MACE-MPA-0 (machine-learned potential) predicts that Ga4Al3N4As3 [Cm] (remark: doubtful: it relaxed to a cell whose proportions differ from the given one's by over 8%) has a lowest zone-centre optic mode frequency (negative when imaginary) of 68.98 cm-1.

DFT-PBE gives tetragonal YAlN₂ [I4₁/amd, #141] a lowest zone-centre optic mode frequency (negative when imaginary) of -294.9 cm-1.

CHGNet 0.3.0+D3(BJ) (machine-learned potential) predicts that rhombohedral strontium nitride chloride [R3̄m, #166] (+2% biaxial strain in (0001), no Poisson relaxation) has a lowest zone-centre optic mode frequency (negative when imaginary) of 78.60 cm-1.

SevenNet-0 (machine-learned potential) gives GeZrO3 [Pm-3m] a lowest zone-centre optic mode frequency (negative when imaginary) of -290.9 cm-1.

MACE-MPA-0 (machine-learned potential) gives tetragonal Pb₂HfSnO₆ [P4/mmm, #123] a lowest zone-centre optic mode frequency (negative when imaginary) of -139.4 cm-1.

MACE-MPA-0 (machine-learned potential) predicts that trigonal Mn₃SeTe₂ [P3̄m1, #164] has a lowest zone-centre optic mode frequency (negative when imaginary) of 60.06 cm-1.

PET-OMat-S (machine-learned potential) predicts that tetragonal CoAgAl₂ [P4/mmm, #123] (under biaxial strain of -3.6% in the (001) plane) has a lowest zone-centre optic mode frequency (negative when imaginary) of 74.34 cm-1.

DFT (LDA) predicts that cubic cesium sulfide [Fm3̄m, #225] has a lowest zone-centre optic mode frequency (negative when imaginary) of 66.32 cm-1 and an average high-frequency dielectric constant of 3.882.

DFT-PBEsol predicts that cubic TaPd₃ [Pm3̄m, #221] (lattice parameters set to TaRh₃ values) has a lowest zone-centre optic mode frequency (negative when imaginary) of 132.1 cm-1.

DFT-PBEsol gives Sc2YN3 [Immm] (remark: doubtful) a lowest zone-centre optic mode frequency (negative when imaginary) of 134.7 cm-1.

DFT-PBE predicts that rhombohedral K₄CdP₂ [R3̄m, #166] has a lowest zone-centre optic mode frequency (negative when imaginary) of 49.68 cm-1.

DFT-PBE predicts that orthorhombic Na₂PtO₂ [Immm, #71] (uniaxial [001] strain of +0.5%) has a lowest zone-centre optic mode frequency (negative when imaginary) of 118.2 cm-1, an average high-frequency dielectric constant of 4.441 and a mean long-wavelength refractive index of 2.107.

MACE-MPA-0 (machine-learned potential) gives ZnAl2P2I2 [C2] a lowest zone-centre optic mode frequency (negative when imaginary) of 44.49 cm-1.

SevenNet-l3i5+D3(BJ) (machine-learned potential) predicts that trigonal TiSn₂S₃Se₃ [P3m1, #156] has a lowest zone-centre optic mode frequency (negative when imaginary) of 21.68 cm-1.

SevenNet-l3i5 (machine-learned potential) predicts that trigonal MgCd₂Hg₃S₆ [P3m1, #156] has a lowest zone-centre optic mode frequency (negative when imaginary) of 18.81 cm-1.

DFT-PBEsol predicts that Li4PCl [R-3m] has a lowest zone-centre optic mode frequency (negative when imaginary) of 52.90 cm-1.

GFN1-xTB (tight binding) gives orthorhombic boron nitride [Fmm2, #42] (under biaxial strain of -0.75% in the (010) plane) a lowest zone-centre optic mode frequency (negative when imaginary) of 625.8 cm-1.

DFT-PBE gives a nanosheet of lead(II) oxide (ε_biax = +1% in plane) a lowest zone-centre optic mode frequency (negative when imaginary) of 78.41 cm-1.

DFT-PBEsol predicts that tetragonal Ga₂AlP₃ [I4̄m2, #119] (under biaxial strain of +1.5% in the (001) plane) has a lowest zone-centre optic mode frequency (negative when imaginary) of 98.79 cm-1.

DFT-PBE predicts that orthorhombic scandium niobate [Cmmm, #65] (uniaxial [100] strain of +1.5%) has a lowest zone-centre optic mode frequency (negative when imaginary) of -132.9 cm-1.

DFT-PBE gives trigonal Cd₂SeTe [P3m1, #156] (+2.25% biaxial strain in (0001), no Poisson relaxation) a lowest zone-centre optic mode frequency (negative when imaginary) of 33.08 cm-1.

DFT-PBEsol predicts that trigonal Al₂NP [P3m1, #156] (under biaxial strain of +1.2% in the (0001) plane) has a lowest zone-centre optic mode frequency (negative when imaginary) of 146.0 cm-1.

SevenNet-0 (machine-learned potential) gives tetragonal RuAl₂ [I4/mmm, #139] (uniaxial [100] strain of +2%) a lowest zone-centre optic mode frequency (negative when imaginary) of 149.4 cm-1.

DFT-PBE predicts that CuPt-ordered In₂PAs (under biaxial strain of +1.5% in the (0001) plane) has a lowest zone-centre optic mode frequency (negative when imaginary) of 48.08 cm-1.